Computed values

(001)-oriented orthorhombic SnGe₂ surface [Imma], 9.0-Å-thick slab passivated with hydrogen / GGA-PBEsol / calculated min. direct gap: 0.190 eV
hexagonal In₂AlN₃ [P6₃mc] / DD-RSH-CAM / calculated largest E_g near the Fermi energy: 1.746 eV / calculated HOMO-LUMO gap: 1.746 eV
W3Mo2Ni [Amm2] / r2SCAN+rVV10 / ΔE_f: 0.16 eV/atom
Pd3In [Pmmn], (100) surface, 4.6 Å film / r²SCAN / vacuum work function: 4.77 eV
orthorhombic InGa₅P₃As₃ [Pmm2], neutral oxygen interstitial defect, 24-atom cell, μ_i = μ_i(pure element) / DFT-LDA (remark: doubtful: it includes the strain energy of another functional's geometry) / energy of formation: -2.00 eV
tetragonal Ag₇Al [I4/mmm] / EAM (force field) / elastic tensor component C44: 45.06 GPa / Poisson's ratio (Hill): 0.363 / longitudinal sound speed in the polycrystalline material: 3.825 km/s / S-wave velocity of the polycrystalline material: 1.771 km/s / Debye temperature from elastic constants: 231.1 K
(100)-oriented monoclinic MgAg₈In₂ surface [C2/m], t_film = 21.5 Å / r²SCAN / vacuum work function: 4.14 eV
tetragonal Co₂B [I4/mcm], nitrogen on the boron site, substitution level 1/8 / r²SCAN (remark: doubtful) / substitutional energy: 2.80 eV
orthorhombic Hf₂Co₅B₄ [Fmmm] / GGA-PBEsol / near-Fermi-level density of states (DOS, window half-width ≈ 0.4 eV): 0.549 states/eV per atom
CsNaPo [P4/nmm], (100) surface, 5.4 Å film / HSE / calculated min. direct gap: 2.031 eV
tetragonal TaPd₉Zn₂ [P4/mmm] / r²SCAN / cell length a: 3.898 angstrom / unit-cell parameter c: 11.68 angstrom
monoclinic TlCu₃Se₂ [C2/m] / MACE-MPA-0 (machine-learned potential) / ΔE_f: -0.20 eV/atom
NbCoAl5 [P4/mmm], neutral Nb vacancy, 28-atom cell, from the pure elements / HSE (remark: doubtful: it includes the strain energy of another functional's geometry) / energy of formation: 0.53 eV
hexagonal MgYIn [P-62m] / r²SCAN / cell length a: 7.522 angstrom / unit-cell parameter c: 4.667 angstrom
Ag2CuSnTe4 [I-42m], neutral Sn-on-Cu antisite, 32-atom cell / HSE / near-Fermi-level density of states (DOS, window half-width ≈ 0.4 eV): 0.204 states/eV per atom
orthorhombic MnNi₅Ga₂ [Fmmm] / PBEsol+DMFT / calculated band gap: 0.00 eV
tetragonal BaCa₂Au₂ [I4/mmm] / r²SCAN / near-Fermi-level density of states (DOS, window half-width ≈ 0.2 eV): 0.591 states/eV per atom
orthorhombic Y₄IrSi₇ [Cmmm], small pair separation / MACE-MPA-0 (machine-learned potential) / E(pair) − E(isolated defects): 2.106 eV
(010)-oriented monoclinic Ga₂AlP₃ surface [Cc], t_film = 17.3 Å / HSE / surface energy σ: 0.96 J m⁻²
orthorhombic Ti₂WCuAl₈ [Amm2], gallium on the aluminum site (next to 8 Al, 1 Cu, 2 Ti and 1 W), substitution level 1/24 / HSE / near-Fermi-level density of states (DOS, window half-width ≈ 0.4 eV): 0.318 states/eV per atom
(110)-oriented cubic RuPdGa₂ surface [Fm-3m], t_film = 6.4 Å / r²SCAN / surface energy σ: 1.31 J m⁻²
cubic SrCu₃O₄ [Pm-3n], indium on the copper site, substitution level 1/12 / BEEF-vdW / substitutional energy: -1.28 eV
TiCrMnAl [F-43m], (110) surface, 4.2 Å film / r²SCAN (remark: doubtful) / near-Fermi-level density of states (DOS, window half-width ≈ 0.2 eV): 0.641 states/eV per atom / spin polarisation of the electronic states near the Fermi level: -18.81 % / maximum local spin moment: 3.481 μB
Ca3As2P [P-62m], neutral P vacancy, 36-atom cell, from the pure elements / GGA-PBEsol / energy of formation: 1.92 eV
tavorite LiFeSO4F [P-1] / SOGGA / calculated largest E_g near the Fermi energy: 1.527 eV / calculated HOMO-LUMO gap: 0.072 eV
monoclinic La₂AgSi [P2₁/m], neutral missing silver atom, 32-atom cell, μ_i = μ_i(pure element) / HSE (remark: doubtful: it includes the strain energy of another functional's geometry) / energy of formation: 0.82 eV
tetragonal Sc₈Ta [I4/mmm] / SOGGA / near-Fermi-level density of states (DOS, window half-width ≈ 0.2 eV): 1.548 states/eV per atom
monoclinic ordered AuAsSe₀.₅S₀.₅ [Pc] / SevenNet-l3i5 (machine-learned potential) (remark: doubtful: it includes the strain energy of another functional's geometry) / AuAsS–AuAsSe mixing energy (Pca21 endmembers as reference): 1.309 meV atom⁻¹
(10-10)-oriented trigonal Y₃Ag₂Al surface [P-3m1], t_film = 8.7 Å / PET-OMat-S (machine-learned potential) / surface energy σ: 0.98 J m⁻²
triclinic TiCuAl₂ [P1], neutral copper-on-aluminum antisite defect (next to 9 Al and 3 Cu), 36-atom cell, μ_i = μ_i(pure element) / rev-vdW-DF2 (remark: doubtful: it includes the strain energy of another functional's geometry) / energy of formation: 0.17 eV
tetragonal La₃ScZn₄ [P4/mmm], titanium on the scandium site, substitution level 1/4 / r²SCAN / cell length a: 3.527 angstrom / unit-cell parameter c: 15.26 angstrom / average distance from the dopant site to its 8 nearest neighbors: 2.696 angstrom / relative variation of the volume per atom: -1.740 %
Cs3TaO4 [I-42m], (100) surface, 6.1 Å film / HSE / surface energy σ: 0.18 J m⁻²